First-principles data

Cd5Cu (Pmmm), on the lattice of Ag5Cu by r2SCAN+D4+SOC => DOS within ~0.2 eV of E_F 0.276 states/eV per atom